Computed values

C2/m β-Ga2O3 with 4.17% Re-for-Ga substitution (1.6×10²¹ dopants per cm³), neutral dopant in a periodic supercell, site coordinated by 6 O, undoped r2SCAN lattice parameters, Cs site symmetry, without SOC
functional: r2SCAN meta-GGA
remark: not checked against measurements; dopant states pin the Fermi level, so the carrier count is an estimate
second-lowest minority-spin Re d conduction-band level, mean energy above the VBM: 4.79 eV
minimum of the second-lowest minority-spin Re d-derived conduction-band level relative to the valence band maximum: 4.61 eV
second-lowest minority-spin Re-d level in the conduction band, top edge vs. VBM: 5.01 eV
filling of the second-lowest minority-channel Re d resonance in the conduction band: 0.0 %
Re weight of the second-lowest minority-spin Re d state in the conduction band: 73 %